Calculated properties

Q: What does HSE06 hybrid DFT give for orthorhombic AlIn3SbP3 (Pmm2, orthorhombic)?
A: The volume is 26.4 Å³/atom.

Q: What does DFT-LDA give for Ca6Se3TeS2 (C2/m) (remark: doubtful: it includes the strain energy of another functional's geometry)?
A: The energy of formation is -2.07 eV/atom.

Q: What does DFT (PBEsol) give for tetragonal Mg2TaHf (P4/mmm, tetragonal)?
A: The density of states within about 0.2 eV of the Fermi level is 0.982 states/eV per atom, the mean Fermi velocity is 3.430 10⁵ m/s, the shear modulus (Hill average) is 35.71 GPa, the Young's modulus (Hill average) is 94.67 GPa, the elastic constant C11 is 123.3 GPa and the elastic constant C12 is 94.63 GPa.

Task: estimate the DFT (PBEsol) result for monoclinic Ga2AlInP3As (Pm, monoclinic).
Answer: highest zone-centre vibration of the computed cell 425.4 cm⁻¹ and energy of mixing from InGa3P3As and InAl3P3As in the Amm2 structure -0.107 meV/atom